{"formula": "PuGe3", "sg": "Pm-3m", "case": "(111) surface, 4.8 Å film", "xc": "GGA-PBEsol", "remark": "not the ground state", "surface energy [J/m²]": 1.1}
{"formula": "AgCuLa2", "sg": "No. 26", "case": "(110) surface, 11.0 Å slab", "xc": "GGA-PBEsol", "surface energy [J/m²]": 1.1}
{"formula": "Al3As2P", "sg": "No. 44", "case": "(010) surface, 6.0 Å slab", "xc": "MACE-MPA-0+D3(BJ) (machine-learned potential)", "surface energy [J/m²]": 0.9}
{"formula": "As4Ni3PdSr2", "sg": "No. 115", "case": "neutral Ni monovacancy (4-fold site), 30 atoms per supercell", "xc": "BEEF-vdW", "electronic density of states near the Fermi level (within about 0.4 eV) [states/eV per atom]": 0.561}
{"formula": "CaF6Sn", "sg": "No. 225", "xc": "HSE06", "theoretical maximum gap around the Fermi energy [eV]": 8.006, "theoretical energy gap between occupied and unoccupied states [eV]": 8.006}
{"formula": "N2Rb2Te", "sg": "No. 15", "case": "neutral Te monovacancy, 30 atoms per supercell", "xc": "r2SCAN0", "theoretical maximum gap around the Fermi energy [eV]": 2.074, "theoretical energy gap between occupied and unoccupied states [eV]": 0.803, "net μ_spin per cell [μB]": 2, "maximum atom-resolved spin moment [μB]": 0.106}
{"formula": "GeO6SiSn", "sg": "No. 149", "xc": "DSH", "theoretical maximum gap around the Fermi energy [eV]": 5.369, "theoretical energy gap between occupied and unoccupied states [eV]": 5.369}
{"formula": "Ir8W", "sg": "No. 139", "case": "(001) surface, 3.8 Å slab", "xc": "r²SCAN", "workfunction [eV]": 5.6}
{"formula": "HfIrSn", "sg": "No. 216", "case": "(110) surface, 11.1 Å slab", "xc": "mBEEF", "workfunction [eV]": 4.2}
{"formula": "Y16Sc3Al5O36", "sg": "P1", "xc": "HSE06", "remark": "doubtful: it includes the strain energy of another functional's geometry", "mixing enthalpy with respect to P21/c Y4Al2O9 and P21/c Y4Sc2O9 [meV per atom]": 14.71}
{"formula": "Hf3In2PdPt2Zn", "sg": "No. 8", "case": "neutral Zn-on-Hf antisite defect (13-fold site), 27 atoms per supercell", "xc": "HISS", "remark": "doubtful: a label or description may not fit the structure that was computed", "electronic density of states near the Fermi level (within about 0.4 eV) [states/eV per atom]": 0.309}
{"formula": "Hf2Se3TaTe3", "sg": "No. 156", "case": "neutral Ta-on-Hf antisite defect (next to 6 Te), relative to the pure elements, supercell of 36 atoms", "xc": "rVV10", "formation energy E_f [eV]": 1.4}